DFT results

Q: What does r2SCAN+rVV10 give for Ga4SnSb2Se (space group No. 121)?
A: The K_0 is 53 GPa.